Simulation summary

Crystal; Space group; Functional; Result
monoclinic Cs3 Np2 Rb1 Se6; No. 12; r2SCAN+rVV10 shifted to the HSE06 gap; "refractive index n (λ → ∞) 2.26; electronic contribution to the dielectric constant 5.10; n(589 nm) 2.52; birefringence in the long-wavelength limit 0.206; optical birefringence at 589 nm 0.459; energy at which direct absorption first reaches 1 per micrometre 1.91 eV"
rhombohedral Ca1 Ga12 Pd6; No. 166; DFT-r2SCAN; "nearest-neighbour Ga–Ga distance 2.49 Å; Pd–Ga nearest-neighbor distance 2.50 Å; Ca–Ga nearest-neighbor distance 3.20 Å"
TaGeAs; P4/nmm; DFT-r2SCAN; "Fermi-level DOS projected onto Ta 5d orbitals (per eV per Ta atom) 0.48; Fermi-level DOS projected onto Ge 4s orbitals (per eV per Ge atom) 0.015; Fermi-level DOS projected onto Ge 4p orbitals (per eV per Ge atom) 0.090; Fermi-level DOS projected onto As 4s orbitals (per eV per As atom) 0.011; Fermi-level DOS projected onto As 4p orbitals (per eV per As atom) 0.15"
tetragonal Fe1 Pt6 Rh1; No. 123; DFT-r2SCAN; "average Bader volume per Fe atom 9.6 Å³; average Bader volume per Rh atom 13.4 Å³; average Bader volume per Pt atom 16.0 Å³"